Computed values

## AgAuSr (P6̄m2, hexagonal)
DFT (PBEsol) results
B0: 52 GPa

## Zn₄ScCa (F4̄3m, cubic), Hf dopant on a Sc site (Hf_Sc), on 1 of 4 sublattice sites
DFT (PBEsol) results
average DOS within approximately ±0.4 eV of the Fermi level: 0.585 states/eV per atom

## Bi₅HfLa₃ (P6₃/mcm, hexagonal), Sr dopant on a La site (Sr_La), on 1 of 12 sublattice sites
vdW-DF results
average DOS within approximately ±0.4 eV of the Fermi level: 0.355 states/eV per atom

## IrLi₆KO₆ (R3̄m, rhombohedral), neutral Ir-on-Li antisite defect (Ir_Li), 28 atoms/cell
rev-vdW-DF2 results
remark: doubtful: the run may have ended in a false, metastable or unconverged electronic or spin state
average DOS within approximately ±0.4 eV of the Fermi level: 0.369 states/eV per atom
degree of spin polarisation around EF: -8.58 %
total magnetization of the cell: 0.815 Bohr magnetons
largest local magnetic moment (spin contribution): 0.287 Bohr magnetons